First-principles data

compound	space group	case	method	result
Cu2Ti4SbP5	Fmm2	-	PBEsol	formation energy from the elements -0.6 eV per atom
Bi5SbWO12	P1	-	r2SCAN	cell parameter a 6.746 angstrom; lattice constant b 6.765 angstrom; unit cell dimension c 6.888 angstrom; volumetric mass density 8.685 g cm⁻³; mean nearest-neighbour (NN) spacing 2.035 angstrom; shortest center-to-vertex distance in the Bi coordination polyhedron 2.127 angstrom
Sr6Al4As5P3	P1	-	HISS	theoretical Eg 2.1 eV
BaMg3La2	P4/mmm	-1.5% axial strain in the [110] direction	r2SCAN	mean transverse strain ε_trans 0.330 %
Zr2TaSiC4	P3m1	biaxially strained by -1.5% in the (11-20) plane	r2SCAN	wavenumber of the lowest-lying optical phonon at the Brillouin zone centre (negative if imaginary) 54.31 cm^-1
ordered Ge0.2Si0.8C	R3m	-	PBEsol	bulk elastic modulus 214 GPa
Rb3Cr3Te5S	Cm	-	HSE06	volume 30 A^3/atom
In3SbTe2	P-3m1	-	SCAN	volume 29 A^3/atom
KNaAg2C4N4	P2/m	-	PET-OMAD-S (machine-learned potential)	transverse elastic wave velocity in the polycrystal 1.706 km s⁻¹; Debye characteristic temperature from elastic data 208.5 K
Ba4AsSe2I	P2/m	-	PBEsol	volume 37 A^3/atom
LiCu2BiS4	I-42m	biaxially strained by +1.5% in the (001) plane	PBEsol	wavenumber of the lowest-lying optical phonon at the Brillouin zone centre (negative if imaginary) 66.57 cm^-1
Ta8MnMo	P-1	-	HSE06	mean density of states in a window of roughly ±0.2 eV centred on EF 0.706 states/eV per atom